Calculated properties

Formula, Symmetry, Case, Functional, Result
Ce3InN, No. 221, -, r²SCAN, net spin moment 0.59 μB/atom
LuTiNO2, I212121, on the lattice of LaTiNO2, r²SCAN, mean electronic dielectric constant ε_∞ 7.227; long-wavelength index of refraction (isotropic average) 2.688